Y atom occupying the B lattice site of a freestanding h-BN single layer / dielectric-dependent range-separated hybrid r²SCAN (remark: the electrons may not be bound; the conduction band edge is a weakly bound state; such values missed their lab check) / (0/-) thermodynamic transition level below the conduction band edge 1.77 eV
self-trapped holes (a peroxide at charge +2) in amorphous Ga-Zn oxide (Ga:Zn = 1:1), on atoms within a few Å of an O site at the top of the valence band, originally bonded to Ga at 1.85 Å, Zn at 1.92 Å, Zn at 2.04 Å / DFT-r2SCAN (remark: a learned potential made the glass; not checked against measurements, and a related check on crystals missed; a single hole may be bound too weakly; one site in one model; a lower form of another sort isn't counted; the holes would rather be in the valence band) / (+/0) thermodynamic transition level below the conduction band edge 1.98 eV / (+/0) thermodynamic transition level above the valence band edge -0.08 eV
interstitial O in amorphous In-Zn oxide (In:Zn = 5:1), at a site where it rests at charge 0 as a peroxide ion, with O bonded to In at 2.26 Å, In at 2.33 Å, and O bonded to Zn at 2.06 Å, In at 2.29 Å, In at 2.36 Å / DFT-HSE06 (remark: a learned potential made the glass; not checked against measurements, and a related check on crystals missed; a single hole may be bound too weakly; one site in one model; includes a lasting rearrangement of the glass; a lower form of another sort isn't counted) / (-/2-) thermodynamic transition level below the conduction band edge 0.94 eV / (-/2-) thermodynamic transition level above the valence band edge 0.82 eV
H interstitial defect in amorphous Ga2O3, per-site values, averaged / HISS (remark: a learned potential made the glass; not checked against measurements) / charge transition level ε(+1/-1) below the CBM with the -1 state restricted to the hydride 0.22 eV